Computed values

Q: What does DFT-LDA give for Li8Cu (I4/mmm, #139)?
A: The density of states within about 0.2 eV of the Fermi level is 0.478 states/eV per atom.

Task: estimate the DFT-LDA result for Co2Hf3Ge4 (C2/m, #12).
Answer: density of states within about 0.2 eV of the Fermi level 0.596 states/eV per atom

Task: estimate the DFT-LDA result for CuAuSn (I4/mmm).
Answer: density of states within about 0.2 eV of the Fermi level 0.302 states/eV per atom

Q: What does DFT-LDA give for CdGe2 (R-3m)?
A: The density of states within about 0.2 eV of the Fermi level is 0.339 states/eV per atom and the mean Fermi velocity is 9.904 10⁵ m/s.

Q: What does DFT (PBEsol) give for C11b niobium disilicide?
A: The density of states within about 0.2 eV of the Fermi level is 0.311 states/eV per atom and the mean Fermi velocity is 6.792 10⁵ m/s.

Task: estimate the WC result for CdCu (P4/mmm, #123).
Answer: density of states within about 0.2 eV of the Fermi level 0.254 states/eV per atom and mean Fermi velocity 13.76 10⁵ m/s

Q: What does DFT-LDA give for CaAu5Si2 (Immm, #71) (uniaxially strained by +0.5% along [010])?
A: The density of states within about 0.2 eV of the Fermi level is 0.314 states/eV per atom.

Task: estimate the r2SCAN+rVV10 result for CuGe4Se3Te2 (I4mm, #107) (pressure: 4 GPa).
Answer: density of states within about 0.2 eV of the Fermi level 0.334 states/eV per atom